Calculated properties

At the HSE06 level, CsKTeCl6 (F-43m) (+3% biaxial strain in the (111) plane) shows a calculated smallest valence-to-conduction band gap at the same k-point of 3.653 eV.

At the r²SCAN level, Y2TiSiO7 (Cm) shows a calculated smallest valence-to-conduction band gap at the same k-point of 4.938 eV.

According to r²SCAN0, scandium aluminate (ScAlO3) (#155) has a calculated smallest valence-to-conduction band gap at the same k-point of 7.647 eV.

At the HSE06 level, SnSi3Ge4 (Amm2) (-1.2% uniaxial strain along [010]) shows a calculated smallest valence-to-conduction band gap at the same k-point of 0.771 eV.

According to HSE06, a 2D sheet of zirconium disulfide (ZrS2) (uniaxial strain of -1.5% parallel to the shortest primitive vector) has a calculated smallest valence-to-conduction band gap at the same k-point of 2.382 eV.

According to GGA-PBEsol, yttrium chloride (YCl3) (#176) has a calculated smallest valence-to-conduction band gap at the same k-point of 3.987 eV.

At the HSE06 level, Sr2HfPbO6 (I4/m) (on the lattice of Sr2HfRuO6) shows a calculated smallest valence-to-conduction band gap at the same k-point of 4.994 eV.

At the PBE0@PBE level, sodium indate (NaInO2) (#166) (+2% axial strain in the [11-20] direction) shows a calculated smallest valence-to-conduction band gap at the same k-point of 4.200 eV. Measurements on unstrained NaInO2 (R-3m) find a band gap of 3.9 eV (powder).

At the GW (G0W0 from PBE) level, InGa3Se4 (#156) shows a calculated smallest valence-to-conduction band gap at the same k-point of 1.494 eV.

According to GW (G0W0 from PBE), AsSbSeTe2 (#160) (remark: doubtful: the step to a band edge, which was taken from another method's bands, may not hold here) has a calculated smallest valence-to-conduction band gap at the same k-point of 0.272 eV.

According to PBE0, TiF2Cl2 (#65) (+0.5% isotropic strain within the (010) plane) has a calculated smallest valence-to-conduction band gap at the same k-point of 3.412 eV.

At the PBE0@PBE level, SrAl2ZrO6 (Imm2) shows a calculated smallest valence-to-conduction band gap at the same k-point of 6.193 eV.